First-principles data

Q: What does GGA-PBEsol give for the Hg5S2Te3(100) surface in I-4m2 (8.9 Å film) (remark: doubtful: the cells may differ in a second way, such as a distortion that only some of them made, so their differences needn't come from the stated change)?
A: The electron affinity is 4.6 eV.

Task: estimate the MACE-MPA-0 (machine-learned potential) result for Cd_Al (site 6 of 7) in Al7P5As2 in Cm (1 in 21).
Answer: substitution energy 1.2 eV

Task: estimate the LDA result for Fe4CoPd2Ni in I4/mmm.
Answer: net magnetic moment 1.7 μB/atom

Q: What does HSE12 give for Cu2TeSe3 in Cc?
A: The calculated smallest direct gap is 1.742 eV and the hole mass (harmonic mean over directions) is 1.283 m_e.